DFT results

Crystal & Space group & Case & Functional & Result \\
\hline
CdZn3Se4 & P-43m & - & r2SCAN+rVV10 & volume 23.8 Å³ per atom \\
Hf36O & P-3m1, #164 & nonmagnetic calculation & r2SCAN & energy of formation -0.16 eV per atom \\
AuBe5-type Ni5Zr(311) surface & - & - & r2SCAN & surface energy 2.39 J/m² \\
InSiS3 & P-31m & - & G₀W₀@r2SCAN (with r2SCAN's spin-orbit coupling added) & theoretical least direct gap by G0W0 with spin-orbit coupling 3.25 eV; theoretical excess of the least direct gap over the band gap by G0W0 with spin-orbit coupling 0.68 eV \\
Ti2MgCaO6 & R3, #146 & - & HSE06 & theoretical least direct gap 5.28 eV \\
Co12GdB6 & R-3m, #166 & - & r2SCAN & bulk modulus 217 GPa \\
SnAu2O3 & P212121, #19 & start: HSE06 & GW (G₀W₀@HSE06) & theoretical band gap 1.30 eV \\
IrAl2O6 & P321, #150 & - & r2SCAN & density 6.69 g/cm³; energy above competing phases 85 meV/atom; cohesive energy 5.57 eV/atom \\